Simulation summary

formula  space group  functional  remark  top optical phonon [cm-1]
KBF4 (potassium tetrafluoroborate)  I-42m  PBEsol  without LO-TO splitting  1030